Computed values

Task: estimate the r²SCAN result for cubic Zr₄Rh₄SbAs₃ [No. 215].
Answer: incompressibility 156 GPa

Task: estimate the HSE result for a neutral Al vacancy (next to 9 Al and 3 Ga) in Ga2Al3 [R-3m] (65-atom cell, Al-rich) (remark: doubtful: it includes the strain energy of another functional's geometry).
Answer: ΔE_f 0.37 eV

Task: estimate the r²SCAN result for a neutral H interstitial in NaGeP [P63mc] (24-atom cell).
Answer: maximum atomic displacement in the host lattice 0.387 angstrom

Q: What does r²SCAN give for a neutral In-on-Ni antisite (next to 4 In and 8 Ni) in Ni6InGa [P4/mmm] (32-atom cell)?
A: The average DOS within approximately ±0.4 eV of the Fermi level is 0.643 states/eV per atom, the degree of spin polarisation around E_F is -41.56 %, the net spin magnetic moment per cell is 5.102 μB and the maximum spin magnetic moment on a single atom is 0.455 μB.

Q: What does MS0 give for an arsenic substitutional on oxygen (As_O) (6-fold site) in tetragonal SrTiO₃ [No. 140] (1 out of 24)?
A: The net spin magnetic moment per cell is 1 μB and the maximum spin magnetic moment on a single atom is 0.366 μB.

Task: estimate the mBEEF result for Hf3Nb3Pd4Al6 [Amm2].
Answer: average DOS within approximately ±0.4 eV of the Fermi level 0.548 states/eV per atom

Q: What does HSE give for a magnesium substitutional on silver (Mg_Ag) in tetragonal Ag-In-Ga compound AgInGa₅ [No. 123] (1 out of 8) (remark: doubtful)?
A: The substitutional energy is -0.40 eV.

Q: What does GGA-PBEsol give for the (110) surface of MgZnSe2 [I-42d] (8.2 Å film)?
A: The computed bandgap energy is 2.33 eV.